First-principles data

According to PET-OMat-S (machine-learned potential), neutral Sb(Fe) in niobium iron antimonide (NbFeSb) (#216) (24 atoms per supercell, pure elements as reference) has a formation energy of 7.13 eV.